{"formula": "ZTO glass (Sn:Zn = 59:41)", "xc": "r2SCAN meta-GGA", "remark": "a learned potential made the glass", "static dielectric constant": 14.9}
{"formula": "Te-Sb-As glass (31 at.% Sb and 12 at.% As, balance Te)", "xc": "r2SCAN meta-GGA", "remark": "a learned potential made the glass", "static dielectric constant": 43.6}
{"formula": "lanthanum titanium niobium oxide glass (Ti/(La+Ti+Nb) = 0.19, Nb/(La+Ti+Nb) = 0.09)", "xc": "r2SCAN+rVV10", "remark": "a learned potential made the glass", "density [g/cm³]": 5.850, "Young's modulus [GPa]": 87.5, "mean coordination of the cations": 6.57, "mean bond length [Å]": 2.358, "formation energy [eV/atom]": -3.61}
{"formula": "amorphous Sn40Ga26Zn21Al13 oxide", "xc": "r2SCAN with HSE06's shift", "remark": "a learned potential made the glass", "refractive index at 633 nm": 1.968}
{"formula": "Se-S-In glass (31 at.% S and 8 at.% In, balance Se)", "xc": "r2SCAN+rVV10", "remark": "a learned potential made the glass", "density [g/cm³]": 3.799, "Young's modulus [GPa]": 14.1, "mean coordination": 2.30, "mean bond length [Å]": 2.371, "formation energy [eV/atom]": -0.0135}
{"formula": "aluminum magnesium zirconium oxide glass (Mg/(Al+Mg+Zr) = 0.22, Zr/(Al+Mg+Zr) = 0.12)", "xc": "r2SCAN meta-GGA", "remark": "a learned potential made the glass", "static dielectric constant": 11.1}
{"formula": "HfLaON glass (22.2 at.% Hf, 16.8 at.% La, 43.9 at.% O and 17.1 at.% N)", "xc": "r2SCAN meta-GGA", "remark": "a learned potential made the glass", "static dielectric constant": 25.3}
{"formula": "amorphous As44Se43.7Te12.3", "xc": "r2SCAN+D3", "remark": "a learned potential made the glass", "theoretical gap without tail states [eV]": 1.43}